Simulation summary

Calculations on the reaction HI(g) → I(surface) + 1/2 H2(g) on I adsorbed on clean Cu(110), coverage 2.8 nm⁻² (0.72 nm² cell) with r2SCAN+rVV10 (remark: this method missed its lab check) yield a ΔE_r averaged over coverage from 0 to this value of -2.26 eV. Calculations on the reaction O(surface) + Br2(g) → 2 Br(surface) + 1/2 O2(g) on originally adsorbate-free amorphous HfO2 following oxygen-to-bromine exchange (0.8 O removed per nm², 2 Br added per O removed) (1.20 nm² cell) with HSE06//r2SCAN+rVV10 (remark: not checked against measurements; one patch of a glass that a learned potential made) yield a ΔE_r averaged over coverage from 0 to this value of -1.01 eV.